amorphous InGaZnO4, O atom (bonded to 2 In and 1 Ga; to 2 In, 1 Ga and 1 Zn without the defect; 2.88 Å from the defect) at an O vacancy holding one H (charge +1; as H on metal; the missing O was bonded to 1 In, 2 Ga and 1 Zn; nearest metals Zn at 2.0 Å, Ga at 2.2 Å, In at 2.3 Å, Zn at 3.3 Å and Ga at 3.4 Å)
functional: r2SCAN
remark: not checked against measurements; a learned potential made the glass; includes a lasting rearrangement of the glass; without the cell's charged background, about 0.2 eV higher per unit of positive charge; with the core hole its sign may differ
initial-state contribution to the O 1s binding energy shift from the average over O atoms in the defect-free film: 0.42 eV
initial-state contribution to the O 1s binding energy shift, referenced to the same atom with no defect present: 0.26 eV

a-InGaZnO (In:Ga:Zn = 1:1:4), O atom (bonded to 1 Ga and 3 Zn; 2.79 Å from the defect) at an O vacancy holding one H (charge -1; as H on metal; the missing O was bonded to 1 In and 3 Zn; nearest metals Ga at 1.5 Å, In at 1.8 Å, Zn at 2.5 Å, Zn at 2.6 Å and Zn at 3.3 Å)
functional: r2SCAN
remark: not checked against measurements; a learned potential made the glass; metals trap two of the electrons, and in HSE06 such forms are almost never as stable as charge +1; without the cell's charged background, about 0.2 eV higher per unit of positive charge; with the core hole its sign may differ
initial-state contribution to the O 1s binding energy shift from the average over O atoms in the defect-free film: -0.20 eV
initial-state contribution to the O 1s binding energy shift, referenced to the same atom with no defect present: 0.18 eV

amorphous oxide of In and Ga in the atomic ratio 3:1, O atom (bonded to 2 In and 2 Ga; to 2 In and 1 Ga without the defect; 2.37 Å from the defect) at interstitial H (charge -1; as H on metal; nearest metals In at 1.8 Å, In at 1.9 Å, Ga at 2.8 Å, Ga at 3.0 Å and Ga at 3.7 Å)
functional: r2SCAN
remark: not checked against measurements; a learned potential made the glass; usually not the lowest form at this charge; without the cell's charged background, about 0.2 eV higher per unit of positive charge; with the core hole its sign may differ
initial-state contribution to the O 1s binding energy shift from the average over O atoms in the defect-free film: -0.53 eV
initial-state contribution to the O 1s binding energy shift, referenced to the same atom with no defect present: -0.07 eV

a-InGaZnO (In:Ga:Zn = 4:2:3), O atom (bonded to 2 In and 1 Ga; 3.47 Å from the defect) at an O vacancy holding one H (charge +1; as H on metal; the missing O was bonded to 3 In; nearest metals In at 2.1 Å, In at 2.2 Å, In at 2.4 Å, In at 3.1 Å and In at 3.2 Å)
functional: r2SCAN
remark: not checked against measurements; a learned potential made the glass; without the cell's charged background, about 0.2 eV higher per unit of positive charge; with the core hole its sign may differ
initial-state contribution to the O 1s binding energy shift from the average over O atoms in the defect-free film: 0.29 eV
initial-state contribution to the O 1s binding energy shift, referenced to the same atom with no defect present: 0.14 eV

amorphous oxide of In and Ga in the atomic ratio 1:1, O atom (bonded to 2 In and 1 Ga; to 3 In and 1 Ga without the defect; 2.07 Å from the defect) at an O vacancy (charge +2; the missing O was bonded to 4 In; nearest metals In at 2.1 Å, In at 2.2 Å, In at 2.5 Å, In at 2.7 Å and Ga at 3.7 Å)
functional: r2SCAN
remark: not checked against measurements; a learned potential made the glass; without the cell's charged background, about 0.2 eV higher per unit of positive charge; with the core hole its sign may differ
initial-state contribution to the O 1s binding energy shift from the average over O atoms in the defect-free film: 0.01 eV
initial-state contribution to the O 1s binding energy shift, referenced to the same atom with no defect present: -0.03 eV

amorphous In-Ga-Zn oxide (In:Ga:Zn = 3:1:2), O atom (bonded to 3 In and 1 Zn; 3.14 Å from the defect) at an O vacancy (charge +2; the missing O was bonded to 2 In and 1 Ga; nearest metals Ga at 2.4 Å, In at 2.6 Å, Ga at 3.2 Å, In at 3.3 Å and Zn at 3.4 Å)
functional: r2SCAN
remark: not checked against measurements; a learned potential made the glass; without the cell's charged background, about 0.2 eV higher per unit of positive charge; with the core hole its sign may differ
initial-state contribution to the O 1s binding energy shift from the average over O atoms in the defect-free film: 0.47 eV
initial-state contribution to the O 1s binding energy shift, referenced to the same atom with no defect present: 0.38 eV

amorphous In-Ga-Zn oxide (In:Ga:Zn = 2:1:3), O atom (neighbours Zn at 1.92 Å (which has 4 O), Zn at 1.94 Å (4 O), Ga at 1.95 Å (5 O), Zn at 2.05 Å (5 O); 2.42 Å from the defect) at interstitial H (charge -1; as H on metal; nearest metals Ga at 1.6 Å, Ga at 2.0 Å, Zn at 2.6 Å, Zn at 3.1 Å and In at 3.3 Å)
functional: r2SCAN
remark: not checked against measurements; a learned potential made the glass; usually not the lowest form at this charge; without the cell's charged background, about 0.2 eV higher per unit of positive charge; with the core hole its sign may differ
initial-state contribution to the O 1s binding energy shift from the average over O atoms in the defect-free film: -0.29 eV
initial-state contribution to the O 1s binding energy shift, referenced to the same atom with no defect present: -0.72 eV

a-InGaZnO (In:Ga:Zn = 2:1:2), O atom (bonded to 2 In, 1 Ga and 1 Zn; 3.20 Å from the defect) at an O vacancy (charge 0; the missing O was bonded to 2 In, 1 Ga and 1 Zn; nearest metals Zn at 1.5 Å, In at 1.9 Å, Ga at 2.5 Å, In at 2.6 Å and Zn at 3.1 Å)
functional: r2SCAN
remark: not checked against measurements; a learned potential made the glass; with the core hole its sign may differ
initial-state contribution to the O 1s binding energy shift from the average over O atoms in the defect-free film: 0.33 eV
initial-state contribution to the O 1s binding energy shift, referenced to the same atom with no defect present: -0.16 eV

amorphous In-Zn oxide (In:Zn = 5:1), O atom (bonded to 2 In and 2 Zn; 3.46 Å from the defect) at interstitial H (charge +1; as a hydroxyl; nearest metals In at 2.6 Å, In at 2.7 Å, In at 2.7 Å, In at 2.8 Å and In at 3.0 Å)
functional: r2SCAN
remark: not checked against measurements; a learned potential made the glass; without the cell's charged background, about 0.2 eV higher per unit of positive charge; with the core hole its sign may differ
initial-state contribution to the O 1s binding energy shift from the average over O atoms in the defect-free film: 0.45 eV
initial-state contribution to the O 1s binding energy shift, referenced to the same atom with no defect present: 0.24 eV

amorphous In-Ga-Zn oxide (In:Ga:Zn = 5:1:3), O atom (bonded to 2 In, 1 Ga and 1 Zn; 2.85 Å from the defect) at an O vacancy holding one H (charge +1; as H on metal; the missing O was bonded to 3 In and 1 Ga; nearest metals Ga at 1.8 Å, In at 2.2 Å, In at 2.3 Å, In at 2.3 Å and In at 3.4 Å)
functional: r2SCAN
remark: not checked against measurements; a learned potential made the glass; without the cell's charged background, about 0.2 eV higher per unit of positive charge; with the core hole its sign may differ
initial-state contribution to the O 1s binding energy shift from the average over O atoms in the defect-free film: 0.09 eV
initial-state contribution to the O 1s binding energy shift, referenced to the same atom with no defect present: 0.05 eV

amorphous In-Ga-Zn oxide (In:Ga:Zn = 1:2:1), O atom (neighbours Ga at 1.81 Å (which has 4 O), Zn at 1.94 Å (5 O), Zn at 2.10 Å (4 O); 3.42 Å from the defect) at interstitial H (charge -1; as H on metal; nearest metals Zn at 1.8 Å, In at 1.9 Å, Zn at 2.8 Å, Ga at 3.0 Å and Zn at 3.2 Å)
functional: r2SCAN
remark: not checked against measurements; a learned potential made the glass; usually not the lowest form at this charge; includes a lasting rearrangement of the glass; without the cell's charged background, about 0.2 eV higher per unit of positive charge; with the core hole its sign may differ
initial-state contribution to the O 1s binding energy shift from the average over O atoms in the defect-free film: -0.80 eV
initial-state contribution to the O 1s binding energy shift, referenced to the same atom with no defect present: -0.43 eV

amorphous In-Ga-Zn oxide (In:Ga:Zn = 5:1:6), O atom (bonded to 3 In and 1 Zn; 3.36 Å from the defect) at interstitial H (charge -1; as a hydroxyl; nearest metals In at 2.2 Å, Zn at 2.4 Å, Zn at 2.5 Å, In at 2.5 Å and In at 2.9 Å)
functional: r2SCAN
remark: not checked against measurements; a learned potential made the glass; metals trap two of the electrons, and in HSE06 such forms are almost never as stable as charge +1; includes a lasting rearrangement of the glass; without the cell's charged background, about 0.2 eV higher per unit of positive charge; with the core hole its sign may differ
initial-state contribution to the O 1s binding energy shift from the average over O atoms in the defect-free film: -0.47 eV
initial-state contribution to the O 1s binding energy shift, referenced to the same atom with no defect present: 0.01 eV

amorphous oxide of In and Zn in the atomic ratio 1:3, O atom (bonded to 1 In and 3 Zn; 3.36 Å from the defect) at an O vacancy (charge +2; the missing O was bonded to 3 In and 1 Zn; nearest metals In at 2.0 Å, In at 2.2 Å, In at 2.6 Å, Zn at 2.8 Å and Zn at 2.9 Å)
functional: r2SCAN
remark: not checked against measurements; a learned potential made the glass; includes a lasting rearrangement of the glass; without the cell's charged background, about 0.2 eV higher per unit of positive charge; with the core hole its sign may differ
initial-state contribution to the O 1s binding energy shift from the average over O atoms in the defect-free film: -0.12 eV
initial-state contribution to the O 1s binding energy shift, referenced to the same atom with no defect present: 0.24 eV

a-InGaZnO (In:Ga:Zn = 2:2:1), O atom (bonded to 1 In and 2 Ga; 3.97 Å from the defect) at interstitial H (charge -1; as a hydroxyl; nearest metals Zn at 2.4 Å, Ga at 2.5 Å, In at 2.5 Å, In at 3.0 Å and Ga at 3.2 Å)
functional: r2SCAN
remark: not checked against measurements; a learned potential made the glass; it may ionize in a larger cell; metals trap two of the electrons, and in HSE06 such forms are almost never as stable as charge +1; without the cell's charged background, about 0.2 eV higher per unit of positive charge; with the core hole its sign may differ
initial-state contribution to the O 1s binding energy shift from the average over O atoms in the defect-free film: 0.32 eV
initial-state contribution to the O 1s binding energy shift, referenced to the same atom with no defect present: -0.09 eV

a-InGaZnO (In:Ga:Zn = 1:1:2), O atom (bonded to 2 In, 1 Ga and 1 Zn; 3.23 Å from the defect) at interstitial H (charge +1; as a hydroxyl; nearest metals Ga at 2.4 Å, Zn at 2.6 Å, Zn at 2.8 Å, Ga at 2.8 Å and In at 3.0 Å)
functional: r2SCAN
remark: not checked against measurements; a learned potential made the glass; without the cell's charged background, about 0.2 eV higher per unit of positive charge; with the core hole its sign may differ
initial-state contribution to the O 1s binding energy shift from the average over O atoms in the defect-free film: -0.04 eV
initial-state contribution to the O 1s binding energy shift, referenced to the same atom with no defect present: 0.24 eV

amorphous In-Ga-Zn oxide (In:Ga:Zn = 4:1:1), O atom (bonded to 4 In; 3.84 Å from the defect) at interstitial H (charge +1; as a hydroxyl; nearest metals Zn at 2.3 Å, In at 2.6 Å, Ga at 2.7 Å, In at 2.7 Å and In at 2.9 Å)
functional: r2SCAN
remark: not checked against measurements; a learned potential made the glass; includes a lasting rearrangement of the glass; without the cell's charged background, about 0.2 eV higher per unit of positive charge; with the core hole its sign may differ
initial-state contribution to the O 1s binding energy shift from the average over O atoms in the defect-free film: 0.41 eV
initial-state contribution to the O 1s binding energy shift, referenced to the same atom with no defect present: 0.23 eV

a-InGaZnO (In:Ga:Zn = 2:1:1), O atom (neighbours Ga at 1.88 Å (which has 5 O), Zn at 1.95 Å (5 O), In at 2.06 Å (5 O)), quenched sample no. 2, free of defects
functional: r2SCAN
remark: not checked against measurements; a learned potential made the glass
initial-state contribution to the O 1s binding energy shift from the average over O atoms in the defect-free film: -0.54 eV